Calculated properties

## gaseous NiBr⁻, triplet, anion of: nickel monobromide
PBE0-D3(BJ)//ωB97X-D3(BJ) results
remark: the singlet is spin-contaminated, so the true gap is probably about twice this; a ground state's spin is unsure
electronic energy of the singlet relative to the triplet: 0.15 eV